Relaxed structures from a DFT study of these cases:
- H2 adsorbed on Cu2O(100) with 5.6 bridging OH per nm² (a model of copper's native oxide), carrying the product of Ru(chd)(CO)3 → Ru(chd)(CO)2* + CO
- the reaction Ru(chd)(CO)2* + H2 → Ru(chd)(CO)2(H2) (which leaves the surface) on Cu2O(100) with 5.6 bridging OH per nm² (a model of copper's native oxide), carrying the product of Ru(chd)(CO)3 → Ru(chd)(CO)2* + CO
- the reaction Ru(chd)(CO)2* + H2 → RuH(CO)2(chd·H)* (and then RuC8H10O2 leaves to the gas) on Cu2O(100) with 5.6 bridging OH per nm² (a model of copper's native oxide), carrying the product of Ru(chd)(CO)3 → Ru(chd)(CO)2* + CO
- the reaction Ru(chd)(CO)2* + H2 → Ru(chd)(CO)(H2)* + CO (with the co-reactant's H-H bond parted) on Cu2O(100) with 5.6 bridging OH per nm² (a model of copper's native oxide), carrying the product of Ru(chd)(CO)3 → Ru(chd)(CO)2* + CO

They can include metastable forms and reference structures, such as a clean host or a free molecule. Learned potentials proposed many of the starting structures, and made any amorphous part.

A slab (C8Cu64H26O42Ru), relaxed in r2SCAN+rVV10 with the first 56 atoms held:
141
Lattice="11.9648 0 0 0 11.9648 0 0 0 30" pbc="T T F"
H 2.984 0.804 6.008
H 8.967 0.816 6.012
H 5.975 3.802 6.002
H 11.955 3.81 6.005
H 2.991 6.791 6.003
H 8.97 6.787 6
H -0.001 9.783 6.015
H 5.982 9.79 6.003
O 5.976 2.989 6.521
O 11.957 2.994 6.521
O 2.989 5.976 6.522
O 8.971 5.975 6.521
O 5.98 8.975 6.521
O 11.962 8.967 6.53
O 2.984 11.954 6.526
O 8.966 11.963 6.525
Cu 1.565 0.014 7.71
Cu 4.402 0.014 7.711
Cu 7.549 0.019 7.712
Cu 10.384 0.017 7.71
Cu 1.411 3.013 7.706
Cu 4.558 3.011 7.706
Cu 7.394 3.013 7.707
Cu 10.54 3.014 7.707
Cu 1.57 6.001 7.706
Cu 4.406 5.999 7.708
Cu 7.552 5.999 7.706
Cu 10.388 6.001 7.708
Cu 1.416 8.988 7.714
Cu 4.563 8.997 7.706
Cu 7.397 8.995 7.708
Cu 10.542 8.988 7.713
O 5.975 0.001 8.656
O 2.984 2.988 8.651
O 8.967 2.99 8.653
O 5.98 5.982 8.652
O 11.962 5.983 8.652
O 2.992 8.972 8.655
O 8.968 8.971 8.656
O 11.957 11.963 8.655
Cu 2.983 1.487 9.714
Cu 5.978 1.505 9.71
Cu 8.969 1.488 9.714
Cu 11.958 1.503 9.708
Cu 2.985 4.491 9.708
Cu 5.98 4.481 9.716
Cu 8.97 4.493 9.71
Cu 11.96 4.482 9.714
Cu 2.989 7.469 9.715
Cu 5.978 7.486 9.708
Cu 8.969 7.469 9.718
Cu 11.961 7.485 9.71
Cu 2.986 10.476 9.71
Cu 5.977 10.464 9.718
Cu 8.969 10.476 9.71
Cu 11.958 10.46 9.715
O 5.967 2.989 10.789
O 11.934 2.989 10.789
O 2.971 5.977 10.789
O 8.987 5.977 10.79
O 5.987 8.973 10.787
O 11.963 8.97 10.793
O 3.024 11.962 10.796
O 8.959 11.962 10.789
Cu 4.476 5.989 11.845
Cu 1.506 8.958 11.846
Cu 1.511 11.962 11.845
Cu 10.461 11.95 11.844
Cu 4.513 0.006 11.889
Cu 7.504 0.003 11.911
Cu 1.467 2.987 11.854
Cu 4.471 2.99 11.856
Cu 7.446 3.004 11.876
Cu 10.447 3.004 11.871
Cu 1.489 5.953 11.879
Cu 7.494 5.989 11.857
Cu 10.462 5.963 11.887
Cu 7.468 8.949 11.871
Cu 10.475 8.932 11.871
Cu 4.496 8.974 11.858
O 2.969 2.997 12.912
O 8.946 3.018 12.936
O 5.985 6.017 12.897
O 8.969 8.907 12.926
O 3 8.956 12.922
O 0 11.951 12.899
O 6.01 0.023 12.973
O 11.958 5.933 12.951
Cu 9.04 1.429 13.839
Cu 0.121 10.373 13.834
Cu 9.053 10.504 13.817
Cu 2.959 10.553 13.836
Cu 2.922 1.425 13.858
Cu 0.016 1.551 13.865
Cu 5.948 1.602 13.913
Cu 11.962 4.366 13.905
Cu 5.899 4.456 13.854
Cu 2.992 4.564 13.871
Cu 8.922 4.565 13.919
Cu 3.032 7.37 13.861
Cu 8.941 7.365 13.916
Cu 0.12 7.51 13.873
Cu 5.916 7.563 13.882
Cu 5.972 10.403 13.9
O 5.737 3.053 15.032
O 0.208 8.952 15.017
O 9.246 11.94 15.002
O 2.817 11.963 15.018
O 11.92 2.942 15.082
O 3.001 5.971 15.077
O 8.83 5.969 15.11
O 5.913 8.972 15.073
H 10.169 11.956 15.298
H 1.061 8.963 15.469
H 3.575 0.014 15.622
H 0.756 2.937 15.622
H 3.833 5.929 15.566
H 5.08 9.013 15.559
H 6.426 3.115 15.706
H 9.582 5.951 15.714
H 9.855 9.352 15.951
H 11.397 10.902 16.666
O 5.103 11.804 16.743
C 6.259 11.941 16.676
H 2.981 9.46 16.793
H 2.95 8.717 16.855
Ru 8.101 0.094 16.972
H 7.584 9.189 16.96
C 9.765 9.508 17.033
C 8.024 1.962 17.116
O 7.921 3.107 17.263
C 8.338 9.852 17.373
H 10.025 8.538 17.476
C 10.749 10.594 17.497
C 10.024 11.795 18.065
H 10.639 0.707 18.249
H 11.437 10.194 18.252
C 8.006 10.571 18.547
C 8.898 11.618 18.92
H 7.069 10.433 19.073
H 8.671 0.311 19.75

A slab (C8Cu64H26O42Ru), relaxed in r2SCAN+rVV10 with the first 56 atoms held:
141
Lattice="11.9648 0 0 0 11.9648 0 0 0 30" pbc="T T F"
H 2.984 0.804 6.008
H 8.967 0.816 6.012
H 5.975 3.802 6.002
H 11.955 3.81 6.005
H 2.991 6.791 6.003
H 8.97 6.787 6
H -0.001 9.783 6.015
H 5.982 9.79 6.003
O 5.976 2.989 6.521
O 11.957 2.994 6.521
O 2.989 5.976 6.522
O 8.971 5.975 6.521
O 5.98 8.975 6.521
O 11.962 8.967 6.53
O 2.984 11.954 6.526
O 8.966 11.963 6.525
Cu 1.565 0.014 7.71
Cu 4.402 0.014 7.711
Cu 7.549 0.019 7.712
Cu 10.384 0.017 7.71
Cu 1.411 3.013 7.706
Cu 4.558 3.011 7.706
Cu 7.394 3.013 7.707
Cu 10.54 3.014 7.707
Cu 1.57 6.001 7.706
Cu 4.406 5.999 7.708
Cu 7.552 5.999 7.706
Cu 10.388 6.001 7.708
Cu 1.416 8.988 7.714
Cu 4.563 8.997 7.706
Cu 7.397 8.995 7.708
Cu 10.542 8.988 7.713
O 5.975 0.001 8.656
O 2.984 2.988 8.651
O 8.967 2.99 8.653
O 5.98 5.982 8.652
O 11.962 5.983 8.652
O 2.992 8.972 8.655
O 8.968 8.971 8.656
O 11.957 11.963 8.655
Cu 2.983 1.487 9.714
Cu 5.978 1.505 9.71
Cu 8.969 1.488 9.714
Cu 11.958 1.503 9.708
Cu 2.985 4.491 9.708
Cu 5.98 4.481 9.716
Cu 8.97 4.493 9.71
Cu 11.96 4.482 9.714
Cu 2.989 7.469 9.715
Cu 5.978 7.486 9.708
Cu 8.969 7.469 9.718
Cu 11.961 7.485 9.71
Cu 2.986 10.476 9.71
Cu 5.977 10.464 9.718
Cu 8.969 10.476 9.71
Cu 11.958 10.46 9.715
O 5.966 2.99 10.79
O 11.922 2.989 10.791
O 2.97 5.977 10.788
O 8.99 5.977 10.791
O 0.031 8.97 10.791
O 5.985 8.974 10.785
O 3.015 11.961 10.796
O 8.964 11.961 10.789
Cu 4.474 5.995 11.846
Cu 7.485 8.943 11.843
Cu 10.468 11.95 11.842
Cu 4.504 0.016 11.885
Cu 7.502 0.02 11.902
Cu 1.456 2.985 11.856
Cu 4.463 2.992 11.851
Cu 7.44 3.006 11.886
Cu 10.437 3.003 11.88
Cu 1.491 5.952 11.88
Cu 7.494 5.981 11.853
Cu 10.465 5.954 11.886
Cu 10.506 8.926 11.862
Cu 1.532 8.963 11.857
Cu 4.509 8.981 11.874
Cu 1.51 11.962 11.853
O 2.961 2.994 12.91
O 5.985 6.019 12.893
O 8.99 8.887 12.897
O 3.02 8.971 12.942
O -0.001 11.948 12.909
O 6.004 0.06 12.96
O 8.938 3.012 12.951
O 11.961 5.927 12.953
Cu 9.047 1.414 13.839
Cu 5.866 4.457 13.846
Cu 0.117 10.366 13.839
Cu 9.047 10.478 13.799
Cu 2.935 1.427 13.868
Cu 0.019 1.548 13.875
Cu 5.901 1.629 13.911
Cu 0 4.361 13.909
Cu 3.001 4.563 13.868
Cu 8.928 4.568 13.923
Cu 3.036 7.392 13.881
Cu 8.959 7.358 13.908
Cu 0.109 7.506 13.874
Cu 6.02 7.583 13.854
Cu 6.056 10.445 13.888
Cu 2.966 10.552 13.875
O 2.831 0.008 15.037
O 5.669 3.07 15.04
O 0.185 8.945 15.025
O 6.011 9.002 15.033
O 9.255 11.908 14.985
O 11.928 2.94 15.091
O 2.997 5.974 15.065
O 8.862 5.973 15.121
H 10.184 11.915 15.263
H 1.038 8.95 15.479
H 3.582 0.017 15.649
H 0.77 2.937 15.621
H 3.812 5.952 15.584
H 6.811 9.004 15.574
H 6.353 3.135 15.718
H 9.634 5.947 15.7
H 9.853 9.347 16.139
H 6.674 6.102 16.551
H 11.44 10.941 16.602
C 6.317 0.088 16.723
O 5.159 0.012 16.787
Ru 8.173 0.197 16.973
C 8.108 2.07 16.994
H 6.127 6.304 17.018
O 8.026 3.222 17.09
C 9.826 9.609 17.203
H 7.651 9.28 17.372
C 10.839 10.728 17.495
C 8.424 10.014 17.588
H 10.108 8.689 17.731
C 10.16 0.027 17.978
H 10.79 0.911 18.025
H 11.568 10.401 18.246
C 8.163 10.86 18.7
C 9.086 11.923 18.908
H 7.266 10.777 19.301
H 8.911 0.705 19.672

A slab (C8Cu64H24O42Ru), relaxed in r2SCAN+rVV10 with the first 56 atoms held:
139
Lattice="11.9648 0 0 0 11.9648 0 0 0 30" pbc="T T F"
H 2.984 0.804 6.008
H 8.967 0.816 6.012
H 5.975 3.802 6.002
H 11.955 3.81 6.005
H 2.991 6.791 6.003
H 8.97 6.787 6
H -0.001 9.783 6.015
H 5.982 9.79 6.003
O 5.976 2.989 6.521
O 11.957 2.994 6.521
O 2.989 5.976 6.522
O 8.971 5.975 6.521
O 5.98 8.975 6.521
O 11.962 8.967 6.53
O 2.984 11.954 6.526
O 8.966 11.963 6.525
Cu 1.565 0.014 7.71
Cu 4.402 0.014 7.711
Cu 7.549 0.019 7.712
Cu 10.384 0.017 7.71
Cu 1.411 3.013 7.706
Cu 4.558 3.011 7.706
Cu 7.394 3.013 7.707
Cu 10.54 3.014 7.707
Cu 1.57 6.001 7.706
Cu 4.406 5.999 7.708
Cu 7.552 5.999 7.706
Cu 10.388 6.001 7.708
Cu 1.416 8.988 7.714
Cu 4.563 8.997 7.706
Cu 7.397 8.995 7.708
Cu 10.542 8.988 7.713
O 5.975 0.001 8.656
O 2.984 2.988 8.651
O 8.967 2.99 8.653
O 5.98 5.982 8.652
O 11.962 5.983 8.652
O 2.992 8.972 8.655
O 8.968 8.971 8.656
O 11.957 11.963 8.655
Cu 2.983 1.487 9.714
Cu 5.978 1.505 9.71
Cu 8.969 1.488 9.714
Cu 11.958 1.503 9.708
Cu 2.985 4.491 9.708
Cu 5.98 4.481 9.716
Cu 8.97 4.493 9.71
Cu 11.96 4.482 9.714
Cu 2.989 7.469 9.715
Cu 5.978 7.486 9.708
Cu 8.969 7.469 9.718
Cu 11.961 7.485 9.71
Cu 2.986 10.476 9.71
Cu 5.977 10.464 9.718
Cu 8.969 10.476 9.71
Cu 11.958 10.46 9.715
O 5.97 2.992 10.79
O 11.937 2.99 10.785
O 3.024 5.978 10.794
O 9.022 5.977 10.784
O 5.964 8.971 10.791
O 11.921 8.97 10.794
O 2.958 11.961 10.794
O 8.966 11.96 10.788
Cu 7.465 0.008 11.849
Cu 4.464 3.008 11.842
Cu 4.448 8.966 11.834
Cu 4.456 0.019 11.86
Cu 10.456 2.95 11.872
Cu 1.465 3.004 11.854
Cu 7.456 2.97 11.87
Cu 1.528 5.988 11.863
Cu 4.528 5.972 11.861
Cu 7.543 5.964 11.864
Cu 10.508 5.987 11.867
Cu 1.446 8.967 11.869
Cu 7.436 8.964 11.894
Cu 10.435 8.983 11.88
Cu 10.436 11.95 11.889
Cu 1.457 11.96 11.862
O 5.967 0.038 12.915
O 8.955 2.92 12.929
O 2.969 3.032 12.907
O 0.038 6.005 12.939
O 6.047 5.978 12.917
O 2.957 8.961 12.92
O 8.938 8.963 12.95
O 11.933 11.95 12.946
Cu 2.917 1.456 13.849
Cu 9.043 7.356 13.841
Cu 5.91 7.573 13.813
Cu 2.859 10.556 13.84
Cu 8.819 1.379 13.912
Cu 5.809 1.61 13.856
Cu 11.949 1.565 13.88
Cu 0.011 4.421 13.871
Cu 5.876 4.442 13.897
Cu 9.04 4.489 13.864
Cu 2.95 4.595 13.874
Cu 2.903 7.393 13.879
Cu 11.963 7.563 13.913
Cu 5.795 10.441 13.856
Cu 11.928 10.392 13.914
Cu 8.806 10.521 13.909
O 2.776 0.025 15.001
O 5.565 3.025 15.018
O 11.895 2.998 15.043
O 9.058 5.922 15.015
H 4.489 8.889 14.963
O 5.458 8.983 14.977
O 2.882 5.995 15.086
O 11.847 8.975 15.093
O 8.724 11.932 15.092
H 9.877 5.923 15.526
H 7.869 11.925 15.543
H 0.704 2.983 15.62
H 3.687 5.989 15.62
H 3.526 11.949 15.611
H 0.619 9.01 15.716
H 6.155 2.946 15.777
H 8.104 8.36 15.799
H 6.568 6.74 16.294
C 7.995 8.262 16.889
C 5.667 11.796 17.006
O 5.882 0.966 17.133
Ru 5.491 9.933 17.094
C 6.907 7.23 17.216
H 8.978 7.926 17.242
H 8.39 10.404 17.191
C 3.612 9.918 17.29
C 7.685 9.621 17.456
O 2.479 9.843 17.506
H 7.314 6.424 17.837
C 5.732 7.865 17.919
H 4.845 7.245 18.02
C 6.973 9.787 18.671
C 5.921 8.859 18.917
H 7.129 10.633 19.328
H 5.263 8.977 19.768

A slab (C8Cu64H26O42Ru), relaxed in r2SCAN+rVV10 with the first 56 atoms held:
141
Lattice="11.9648 0 0 0 11.9648 0 0 0 30" pbc="T T F"
H 2.984 0.804 6.008
H 8.967 0.816 6.012
H 5.975 3.802 6.002
H 11.955 3.81 6.005
H 2.991 6.791 6.003
H 8.97 6.787 6
H -0.001 9.783 6.015
H 5.982 9.79 6.003
O 5.976 2.989 6.521
O 11.957 2.994 6.521
O 2.989 5.976 6.522
O 8.971 5.975 6.521
O 5.98 8.975 6.521
O 11.962 8.967 6.53
O 2.984 11.954 6.526
O 8.966 11.963 6.525
Cu 1.565 0.014 7.71
Cu 4.402 0.014 7.711
Cu 7.549 0.019 7.712
Cu 10.384 0.017 7.71
Cu 1.411 3.013 7.706
Cu 4.558 3.011 7.706
Cu 7.394 3.013 7.707
Cu 10.54 3.014 7.707
Cu 1.57 6.001 7.706
Cu 4.406 5.999 7.708
Cu 7.552 5.999 7.706
Cu 10.388 6.001 7.708
Cu 1.416 8.988 7.714
Cu 4.563 8.997 7.706
Cu 7.397 8.995 7.708
Cu 10.542 8.988 7.713
O 5.975 0.001 8.656
O 2.984 2.988 8.651
O 8.967 2.99 8.653
O 5.98 5.982 8.652
O 11.962 5.983 8.652
O 2.992 8.972 8.655
O 8.968 8.971 8.656
O 11.957 11.963 8.655
Cu 2.983 1.487 9.714
Cu 5.978 1.505 9.71
Cu 8.969 1.488 9.714
Cu 11.958 1.503 9.708
Cu 2.985 4.491 9.708
Cu 5.98 4.481 9.716
Cu 8.97 4.493 9.71
Cu 11.96 4.482 9.714
Cu 2.989 7.469 9.715
Cu 5.978 7.486 9.708
Cu 8.969 7.469 9.718
Cu 11.961 7.485 9.71
Cu 2.986 10.476 9.71
Cu 5.977 10.464 9.718
Cu 8.969 10.476 9.71
Cu 11.958 10.46 9.715
O 0.024 2.989 10.785
O 5.97 2.99 10.791
O 2.998 5.977 10.791
O 8.977 5.978 10.794
O 5.962 8.971 10.788
O 11.963 8.971 10.793
O 2.974 11.961 10.795
O 8.965 11.962 10.786
Cu 7.462 0.013 11.846
Cu 7.476 3.024 11.844
Cu 4.466 0.016 11.871
Cu 1.509 2.983 11.869
Cu 4.495 2.981 11.886
Cu 10.498 3.021 11.855
Cu 1.514 5.984 11.874
Cu 4.49 5.953 11.865
Cu 7.489 5.964 11.878
Cu 10.473 5.985 11.868
Cu 7.457 8.932 11.855
Cu 10.469 8.937 11.863
Cu 1.483 8.963 11.877
Cu 4.476 8.969 11.868
Cu 1.481 11.952 11.87
Cu 10.461 11.957 11.852
O 5.972 0.037 12.926
O 2.999 2.979 12.948
O 8.986 3.078 12.892
O 5.985 5.935 12.937
O 0.013 5.997 12.931
O 8.958 8.885 12.908
O 2.983 8.953 12.943
O 11.944 11.95 12.932
Cu 8.96 1.491 13.801
Cu 6.015 10.392 13.815
Cu 8.969 10.501 13.775
Cu 2.962 1.403 13.887
Cu 0.013 1.567 13.865
Cu 6.081 1.588 13.909
Cu 0.041 4.423 13.874
Cu 6.055 4.382 13.915
Cu 3.021 4.557 13.885
Cu 9.002 4.599 13.914
Cu 8.997 7.343 13.904
Cu 3.046 7.384 13.895
Cu 5.983 7.516 13.865
Cu 11.959 7.559 13.894
Cu 11.937 10.378 13.883
Cu 2.96 10.53 13.883
O 9.059 0.009 14.875
O 0.02 2.995 15.041
O 6.03 8.967 15.006
O 6.093 2.983 15.124
O 3.054 5.967 15.085
O 8.974 5.973 15.148
O 11.921 8.97 15.088
O 2.893 11.947 15.062
H 3.9 5.935 15.55
H 5.212 9.015 15.517
H 0.838 2.981 15.555
H 6.929 3.007 15.61
H 9.8 5.967 15.648
H 0.782 8.984 15.589
H 3.679 11.938 15.624
H 8.39 11.926 15.572
H 8.48 9.157 16.031
H 10.02 10.956 16.746
O 5.251 11.23 16.823
H 9.786 8.412 16.927
C 8.919 9.075 17.031
O 8.535 2.312 17.281
C 6.243 11.37 17.395
H 6.933 8.355 17.499
C 9.408 10.435 17.474
C 8.294 1.288 17.747
C 7.885 8.508 18.01
H 8.198 7.524 18.377
Ru 7.803 11.566 18.448
C 9.744 10.646 18.857
C 7.689 9.434 19.193
H 10.588 11.238 19.189
H 6.631 0.155 19.666
C 8.805 10.105 19.766
H 7.383 0.494 19.916
H 6.884 9.17 19.873
H 8.871 10.32 20.827

A slab (C8Cu64H26O42Ru), relaxed in r2SCAN+rVV10 with the first 56 atoms held:
141
Lattice="11.9648 0 0 0 11.9648 0 0 0 30" pbc="T T F"
H 2.984 0.804 6.008
H 8.967 0.816 6.012
H 5.975 3.802 6.002
H 11.955 3.81 6.005
H 2.991 6.791 6.003
H 8.97 6.787 6
H -0.001 9.783 6.015
H 5.982 9.79 6.003
O 5.976 2.989 6.521
O 11.957 2.994 6.521
O 2.989 5.976 6.522
O 8.971 5.975 6.521
O 5.98 8.975 6.521
O 11.962 8.967 6.53
O 2.984 11.954 6.526
O 8.966 11.963 6.525
Cu 1.565 0.014 7.71
Cu 4.402 0.014 7.711
Cu 7.549 0.019 7.712
Cu 10.384 0.017 7.71
Cu 1.411 3.013 7.706
Cu 4.558 3.011 7.706
Cu 7.394 3.013 7.707
Cu 10.54 3.014 7.707
Cu 1.57 6.001 7.706
Cu 4.406 5.999 7.708
Cu 7.552 5.999 7.706
Cu 10.388 6.001 7.708
Cu 1.416 8.988 7.714
Cu 4.563 8.997 7.706
Cu 7.397 8.995 7.708
Cu 10.542 8.988 7.713
O 5.975 0.001 8.656
O 2.984 2.988 8.651
O 8.967 2.99 8.653
O 5.98 5.982 8.652
O 11.962 5.983 8.652
O 2.992 8.972 8.655
O 8.968 8.971 8.656
O 11.957 11.963 8.655
Cu 2.983 1.487 9.714
Cu 5.978 1.505 9.71
Cu 8.969 1.488 9.714
Cu 11.958 1.503 9.708
Cu 2.985 4.491 9.708
Cu 5.98 4.481 9.716
Cu 8.97 4.493 9.71
Cu 11.96 4.482 9.714
Cu 2.989 7.469 9.715
Cu 5.978 7.486 9.708
Cu 8.969 7.469 9.718
Cu 11.961 7.485 9.71
Cu 2.986 10.476 9.71
Cu 5.977 10.464 9.718
Cu 8.969 10.476 9.71
Cu 11.958 10.46 9.715
O 0.026 2.989 10.783
O 5.981 2.991 10.793
O 2.989 5.977 10.789
O 8.969 5.978 10.791
O 0.016 8.97 10.791
O 5.986 8.971 10.793
O 2.947 11.961 10.793
O 8.951 11.962 10.789
Cu 7.436 0.008 11.834
Cu 4.445 0.007 11.855
Cu 1.509 2.977 11.867
Cu 4.497 2.978 11.88
Cu 7.486 3.014 11.854
Cu 10.506 3.004 11.86
Cu 1.506 5.975 11.87
Cu 4.484 5.967 11.857
Cu 7.484 5.97 11.876
Cu 10.464 5.974 11.861
Cu 7.487 8.942 11.858
Cu 1.501 8.974 11.875
Cu 4.498 8.977 11.873
Cu 10.493 8.953 11.868
Cu 1.463 11.959 11.882
Cu 10.432 11.962 11.878
O 5.945 0.026 12.912
O 2.998 2.968 12.946
O 9.001 3.039 12.902
O 0.002 5.971 12.923
O 5.977 5.96 12.928
O 8.99 8.918 12.919
O 2.999 8.978 12.944
O 11.927 11.962 12.945
Cu 8.856 1.452 13.805
Cu 6.013 10.41 13.849
Cu 8.838 10.502 13.824
Cu 3.014 1.395 13.896
Cu 0.056 1.59 13.862
Cu 5.999 1.59 13.883
Cu 0.06 4.407 13.88
Cu 6.003 4.397 13.89
Cu 3.03 4.555 13.87
Cu 9.007 4.585 13.888
Cu 3.059 7.4 13.884
Cu 9.008 7.372 13.906
Cu 0.03 7.539 13.873
Cu 6.009 7.53 13.874
Cu 0.032 10.365 13.854
Cu 3.035 10.544 13.905
O 8.568 0.004 14.897
O 6.166 8.974 15.003
O 0.108 2.995 15.074
O 5.988 2.994 15.089
O 3.061 5.973 15.063
O 8.977 5.971 15.107
O 0.051 8.956 15.06
O 3.03 11.954 15.106
H 0.973 2.996 15.505
H 3.905 5.941 15.532
H 0.899 8.952 15.522
H 3.873 0.013 15.579
H 6.814 3.003 15.591
H 9.791 5.958 15.627
H 5.494 9.004 15.692
H 9.075 11.962 15.721
H 11.472 0.34 15.961
H 10.091 10.336 16.567
O 8.636 2.785 16.822
H 0.548 11.183 16.802
C 11.649 11.845 16.942
C 10.444 11.019 17.337
C 8.762 1.823 17.44
O 6.488 10.835 17.433
H 11.807 1.954 17.553
C 7.448 11.335 17.819
C 11.948 0.962 17.986
H 1.031 0.906 18.305
Ru 9 0.244 18.468
C 10.363 10.522 18.688
H 10.011 9.532 18.946
C 11.052 0.81 19.199
H 8.247 1.211 19.749
C 10.698 11.48 19.673
H 11.139 1.591 19.947
H 8.085 0.392 19.973
H 10.543 11.27 20.726

A slab (C8Cu64H24O42Ru), relaxed in r2SCAN+rVV10 with the first 56 atoms held:
139
Lattice="11.9648 0 0 0 11.9648 0 0 0 30" pbc="T T F"
H 2.984 0.804 6.008
H 8.967 0.816 6.012
H 5.975 3.802 6.002
H 11.955 3.81 6.005
H 2.991 6.791 6.003
H 8.97 6.787 6
H -0.001 9.783 6.015
H 5.982 9.79 6.003
O 5.976 2.989 6.521
O 11.957 2.994 6.521
O 2.989 5.976 6.522
O 8.971 5.975 6.521
O 5.98 8.975 6.521
O 11.962 8.967 6.53
O 2.984 11.954 6.526
O 8.966 11.963 6.525
Cu 1.565 0.014 7.71
Cu 4.402 0.014 7.711
Cu 7.549 0.019 7.712
Cu 10.384 0.017 7.71
Cu 1.411 3.013 7.706
Cu 4.558 3.011 7.706
Cu 7.394 3.013 7.707
Cu 10.54 3.014 7.707
Cu 1.57 6.001 7.706
Cu 4.406 5.999 7.708
Cu 7.552 5.999 7.706
Cu 10.388 6.001 7.708
Cu 1.416 8.988 7.714
Cu 4.563 8.997 7.706
Cu 7.397 8.995 7.708
Cu 10.542 8.988 7.713
O 5.975 0.001 8.656
O 2.984 2.988 8.651
O 8.967 2.99 8.653
O 5.98 5.982 8.652
O 11.962 5.983 8.652
O 2.992 8.972 8.655
O 8.968 8.971 8.656
O 11.957 11.963 8.655
Cu 2.983 1.487 9.714
Cu 5.978 1.505 9.71
Cu 8.969 1.488 9.714
Cu 11.958 1.503 9.708
Cu 2.985 4.491 9.708
Cu 5.98 4.481 9.716
Cu 8.97 4.493 9.71
Cu 11.96 4.482 9.714
Cu 2.989 7.469 9.715
Cu 5.978 7.486 9.708
Cu 8.969 7.469 9.718
Cu 11.961 7.485 9.71
Cu 2.986 10.476 9.71
Cu 5.977 10.464 9.718
Cu 8.969 10.476 9.71
Cu 11.958 10.46 9.715
O 0.022 2.989 10.783
O 5.985 2.991 10.794
O 2.993 5.977 10.789
O 8.964 5.978 10.791
O 0.019 8.97 10.791
O 5.997 8.97 10.793
O 2.939 11.961 10.792
O 8.949 11.962 10.79
Cu 7.433 0.013 11.833
Cu 4.438 0.007 11.852
Cu 1.509 2.977 11.862
Cu 4.498 2.977 11.876
Cu 7.486 3.014 11.86
Cu 10.505 3.002 11.864
Cu 1.507 5.976 11.866
Cu 4.486 5.965 11.859
Cu 7.482 5.965 11.879
Cu 10.461 5.977 11.858
Cu 7.5 8.947 11.856
Cu 1.507 8.971 11.873
Cu 4.509 8.975 11.873
Cu 10.499 8.957 11.871
Cu 1.455 11.956 11.88
Cu 10.427 11.96 11.882
O 5.938 0.028 12.906
O 2.998 2.967 12.941
O 9.002 3.04 12.909
O 5.977 5.95 12.935
O 0.001 5.976 12.915
O 8.999 8.93 12.926
O 3.008 8.972 12.939
O 11.921 11.955 12.948
Cu 8.833 1.464 13.823
Cu 0.073 1.591 13.85
Cu 0.047 10.351 13.846
Cu 6.026 10.412 13.842
Cu 8.83 10.509 13.839
Cu 3.003 1.391 13.889
Cu 5.973 1.586 13.886
Cu 0.071 4.411 13.87
Cu 5.982 4.388 13.899
Cu 3.029 4.554 13.867
Cu 9.009 4.584 13.896
Cu 3.062 7.397 13.882
Cu 9.013 7.38 13.906
Cu 0.035 7.539 13.872
Cu 6.034 7.521 13.875
Cu 3.029 10.538 13.901
O 8.523 0.012 14.898
O 6.229 8.974 14.984
O 0.132 2.998 15.06
O 5.935 2.986 15.096
O 3.058 5.971 15.061
O 8.982 5.977 15.106
O 0.067 8.95 15.066
O 3.005 11.949 15.101
H 1 3.002 15.485
H 3.899 5.937 15.535
H 0.921 8.938 15.518
H 3.841 0.009 15.585
H 6.745 2.989 15.624
H 9.794 5.964 15.627
H 5.614 9.009 15.724
H 8.954 0.021 15.767
H 11.273 0.275 15.852
H 10.045 10.229 16.594
H 0.458 11.217 16.674
C 11.531 11.836 16.84
O 8.447 2.753 16.896
C 10.416 10.944 17.326
H 11.59 1.977 17.36
O 6.484 10.74 17.429
C 8.593 1.795 17.525
C 11.827 1.017 17.821
C 7.463 11.253 17.759
H 0.935 1.041 18.052
Ru 8.991 0.167 18.382
C 10.398 10.526 18.707
H 10.092 9.54 19.031
C 11.057 0.865 19.116
C 10.736 11.558 19.622
H 11.147 1.676 19.83
H 10.551 11.415 20.683
